Computed values

V3Co (Pm-3n) by PBEsol => volume 12 Å³ per atom
ordered Ga0.75Al0.25As (Amm2) by HSE03 => calculated band gap 1.1 eV [experimental value: Ga0.75Al0.25As (alloy, F-43m): band gap = 1.81 eV (film, 300 K, direct, reflectivity)]
Pd4SiGe (P-6m2) by r2SCAN => energy of formation -0.4 eV per atom
In2GaP3 (I-4m2) by GW (G₀W₀@PBE) => calculated smallest direct gap 1.500 eV
BaAg2ZrTe4 (Cmm2), at 4 GPa by MACE-MPA-0 (machine-learned potential) (remark: doubtful: it relaxed to a cell whose proportions differ from the given one's by over 8%) => volume 31 Å³ per atom
CdZnTe2 (Pmn21), +2% biaxial strain in the (001) plane, other dimensions held by bond-order (force field) => energy relative to the unstrained cell 7.849 meV/atom, mean in-plane stress, positive in tension 1.963 GPa
WMoTe4, sheet, +2.4% biaxial strain in its plane by PBEsol => electron affinity 4.0 eV
GaBi (P63/mmc) by PBEsol => volume 26 Å³ per atom
Ta3VO10 (Pm) by LDA => density 5.645 g/cm³, mean distance to the nearest neighbour 1.806 Å, lattice constant a 5.521 Å, lattice constant b 3.459 Å, lattice constant c 11.61 Å, β of the conventional cell 91.23 °
TaZrSi2 (R-3m), (0001) biaxial strain, ε = +2% by MACE-MPA-0 (machine-learned potential) => lowest optical phonon at the zone centre (negative if imaginary) 133.3 cm⁻¹
MnRh2Sn (Fm-3m), fixed MnRh2Ge cell by PET-OMat-S (machine-learned potential) (remark: without LO-TO splitting) => top optical phonon 249 cm⁻¹
MoReSe4, freestanding sheet, uniaxial strain of -1.6% in the sheet plane, transverse to the shortest primitive vector by r2SCAN => density of states within about 0.2 eV of the Fermi level 0.465 states/eV per atom
ordered Sc0.8In0.2N (C2/m) by PBE (remark: without LO-TO splitting) => top optical phonon 581 cm⁻¹
TaTiO4 (Cmmm), (100) biaxial strain, ε = +1.5% by MACE-MPA-0 (machine-learned potential) => volume 12 Å³ per atom
BaSrZrTiO6 (Pmmm), -1.6% uniaxial strain along [010] by PBE => calculated band gap 2.3 eV
Sc2SeTe2, sheet, +3% uniaxial strain in its plane, at right angles to a shortest lattice vector by HSE06 => electron affinity 4.3 eV